Calculations on substitutional Na on the Ge site (NaGe) in A15 Nb3Ge in Pm-3n (substitution level 1/8) with hybrid DFT (HSE06) yield an energy of substitution of 4.89 eV. Calculations on a (010) slab of Cr2 Mn1 O8 W1 in Cmmm (9.6 Å thick layer) with DFT (r2SCAN) (remark: not the ground state) yield a mean distance to the closest neighbouring atom of 1.884 Å, a film thickness t from the outermost nuclear positions of 8.911 Å and a minimum nearest-neighbour distance of 1.798 Å. With MS2, we obtain for Cl1 H4 N1 in P-43m a cell volume per atom of 9.5 Å³ per atom. With DFT (r2SCAN), we obtain for Ca6SeTe2S3 in C2 an aggregate shear-wave velocity V_S of 3.139 km s⁻¹ and a Debye temperature from elastic constants of 345.5 K. Calculations on a (110) slab of Ag1 Au1 Mg2 in Fm-3m (9.2 Å thick layer) with DFT (PBEsol) yield a surface energy per unit area of 0.99 J/m^2. With DFT (LDA), we obtain for La6In2CN in Fm-3m (remark: doubtful: it includes the strain energy of another functional's geometry) a formation energy of -0.65 eV per atom. Calculations on ordered ZnSe0.5Te0.375S0.125 in R3m with DFT (PBEsol) yield a cell volume per atom of 24.1 Å³ per atom. With DFT (r2SCAN), we obtain for the (10-10) surface of Mg3Y3PtSi2 in P-62m (6.2 Å film) a mean distance to the closest neighbouring atom of 2.783 Å, a film thickness t from the outermost nuclear positions of 4.982 Å and a minimum nearest-neighbour distance of 2.698 Å.